[DFT (r2SCAN)] Ag2AuIn (11-20) surface (No. 164), t_film = 9.1 Å: work function = 4.3 eV
[hybrid DFT (HSE06)] Zr5NO2, (110) film, about 10 Å thick (on the ordered crystal's own axes), with Se for the outermost O: work function = 3.4 eV
[DFT (r2SCAN)] PdNi4 (C2/m), (100) surface, 10.8 Å film: work function = 4.6 eV
[DFT (PBEsol)] USb (Pm-3m), (110) surface, 13.0 Å film: work function = 3.8 eV
[DFT (PBEsol)] In2Sn7 (P-31m), (10-10) surface, 19.7 Å film: work function = 4.0 eV
[DFT (PBEsol)] AuPd8Zn2 (001) surface (No. 12), t_film = 5.9 Å: work function = 4.7 eV
[DFT-LDA] CrV (110) surface (No. 74), t_film = 3.5 Å (remark: doubtful): work function = 4.1 eV
[GAM] Ba4GeSi (11-20) surface (No. 166), t_film = 11.1 Å: work function = 2.5 eV